Simulation summary

r2SCAN+rVV10 gives SrGeSe₂ (P2₁/c, #14) a net magnetization of 0.0 μB/atom.

r²SCAN gives Rh₆Sc₂B (Fm3̄m, #225) a net magnetization of 0.0 μB/atom.

r2SCAN+U+rVV10 gives MgMnO3 (R-3) a net magnetization of 0.6 μB/atom.

r2SCAN+rVV10 predicts that Zn2SnGeN4 (Pc) has a net magnetization of 0.0 μB/atom.

HSE predicts that ilmenite-type NaNbO3 (R-3) has a net magnetization of 0.0 μB/atom.

optB86b-vdW predicts that NiAs-type VP has a net magnetization of 0.0 μB/atom.

r²SCAN predicts that Co₄Ca₃Ge₄ (I4̄3m, #217) has a net magnetization of 0.0 μB/atom.

r²SCAN gives Pd₄RbS₂ (Cmmm, #65) (remark: the magnetic order is undecided) a net magnetization of 0.0 μB/atom.

GGA-PBEsol gives BiIn₅ (R32, #155) a net magnetization of 0.0 μB/atom.

HSE predicts that Li10SiP2S12 (P42mc) has a net magnetization of 0.0 μB/atom.

r2SCAN+rVV10 predicts that Na2ReO3 (P63/mcm) has a net magnetization of 0.0 μB/atom.

r2SCAN+rVV10 predicts that Al₂Ba₅Sb₆ (Pbam, #55) has a net magnetization of 0.0 μB/atom.

r²SCAN predicts that MoHfN₂ (Pnma, #62) has a net magnetization of 0.0 μB/atom.

r²SCAN predicts that Os₃CoTi₈ (P4/mmm, #123) (remark: the magnetic order is undecided) has a net magnetization of 0.0 μB/atom.

HSE gives BaSnP₂O₈ (C2/m, #12) a net magnetization of 0.0 μB/atom.

r²SCAN gives tetragonal TaGdBa₂O₆ (remark: the magnetic order is undecided) a net magnetization of 0.7 μB/atom.

r²SCAN gives CsMoN2 (Pbcm) a net magnetization of 0.0 μB/atom.

HSE predicts that tetragonal SnSrO₃ has a net magnetization of 0.0 μB/atom.

r²SCAN predicts that PbRbAsO₄ (Pnma, #62) has a net magnetization of 0.0 μB/atom.

r²SCAN predicts that IrNiSr₂O₆ (I4/m, #87) has a net magnetization of 0.0 μB/atom.

HSE gives ZnMgB₂O₅ (P1̄, #2) a net magnetization of 0.0 μB/atom.

r²SCAN predicts that TlHf₃N (Pm3̄m, #221) has a net magnetization of 0.0 μB/atom.

r²SCAN predicts that MnFe5 (Amm2) has a net magnetization of 3.0 μB/atom.

HSE predicts that In2W3O12 (Pbcn) has a net magnetization of 0.0 μB/atom.

r²SCAN predicts that Ni₂CaSiP (P4/nmm, #129) has a net magnetization of 0.0 μB/atom.

r²SCAN gives BaGd2O4 (Pnma) a net magnetization of 0.0 μB/atom.

r²SCAN gives Ti4WIr3 (P4/mmm) a net magnetization of 0.0 μB/atom.

r²SCAN predicts that PbIn₂Y (P4/mmm, #123) has a net magnetization of 0.0 μB/atom.

HSE06+D3 gives LiAlTeSe (Pna21) a net magnetization of 0.0 μB/atom.

r²SCAN predicts that GaCu (Pnma, #62) has a net magnetization of 0.0 μB/atom.

r²SCAN gives InPdLa (P6̄2m, #189) a net magnetization of 0.0 μB/atom.

r2SCAN+rVV10 gives Ge₃TeSe₂ (P3m1, #156) a net magnetization of 0.0 μB/atom.